| formula | symmetry | system | functional | remark | result |
|---|---|---|---|---|---|
| Al4Fe3Ru | P4/mmm, no. 123 | - | HSE | doubtful: it relaxed to a cell whose proportions differ from the given one's by over 8% | electronic DOS in a window of about ±0.2 eV centered on the Fermi energy 0.270 states/eV per atom; spin polarization near EF -38.54 %; largest atomic spin magnetic moment 2.853 Bohr magnetons |
| TiMn2Se6 | P-3m1 | at 1 GPa | r²SCAN+rVV10 | - | electronic DOS in a window of about ±0.2 eV centered on the Fermi energy 0.300 states/eV per atom; spin polarization near EF 63.49 %; largest atomic spin magnetic moment 3.369 Bohr magnetons |
| Sb2Ga2Se3Te3 | P2/m | +5.4% shear strain between [010] and [100] | TASK | - | electronic DOS in a window of about ±0.2 eV centered on the Fermi energy 0.309 states/eV per atom |
| Mn3AsCl2Br | Pm, no. 6 | biaxially strained by -1% in the (010) plane | GGA-PBEsol | - | electronic DOS in a window of about ±0.2 eV centered on the Fermi energy 0.652 states/eV per atom; spin polarization near EF -87.96 %; largest atomic spin magnetic moment 4.300 Bohr magnetons |